Computed values

Crystal	Theory	Remark	Adatom adsorption energy at the lower step edge, referenced to the isolated atom (negative if bound) [eV]
Mn adatom at a close-packed Pt(100) step	PBEsol	the same calculation in r2SCAN+rVV10 missed its lab check on metal adatoms	-5.345